DFT results

The (10-10) surface plane of UCoAl [P-62m] (5.6 Å film) was studied in GGA-PBEsol, where its surface formation energy equals 2.11 J m⁻². The (11-20) surface of MnFe2Ni [P3m1] (6.1 Å film) was studied in MEAM (force field), where its surface formation energy equals 2.06 J m⁻². Within r²SCAN, the (110) surface plane of CaYCu2Ga4 [Amm2] (5.3 Å film) is found to have a surface formation energy of 1.29 J m⁻². The (11-20) surface plane of GaBAs2 [P3m1] (14.6 Å film) was studied in PET-OMat-S+D3(BJ) (machine-learned potential), where its surface formation energy equals 0.53 J m⁻². The (010) surface plane of Y2CrMnO6 [P21/c] (8.5 Å film) was studied in r²SCAN (remark: not the ground state), where its surface formation energy equals 1.36 J m⁻². The (010) surface plane of imiterite (Ag2HgS2) [P21/c] (7.9 Å film) was studied in r²SCAN+SOC (remark: doubtful: it includes the strain energy of another functional's geometry), where its surface formation energy equals 0.50 J m⁻². Within r²SCAN+SOC, the (100) surface plane of TaCu [P4/nmm] (11.1 Å film) (remark: doubtful: it includes the strain energy of another functional's geometry) is found to have a surface formation energy of 2.52 J m⁻². The (101) surface plane of Ti4NbGe3 [I4/mcm] (6.8 Å film) was studied in PET-OMAD-S (machine-learned potential), where its surface formation energy equals 1.87 J m⁻².